First-principles data

Task: estimate the r2SCAN result for Ir2Zr3 (P-3m1, no. 164).
Answer: interband ε2 (0.5 eV) 39, interband ε2 (0.75 eV) 28, interband ε2 (1 eV) 25, interband ε2 (1.25 eV) 23, interband ε2 (1.5 eV) 21 and interband ε2 (2 eV) 17

Task: estimate the r2SCAN result for Zn4Pt3Mg2 (C2/m, no. 12).
Answer: interband ε2 (0.5 eV) 83, interband ε2 (0.75 eV) 30, interband ε2 (1 eV) 24, interband ε2 (1.25 eV) 17, interband ε2 (1.5 eV) 15 and interband ε2 (2 eV) 15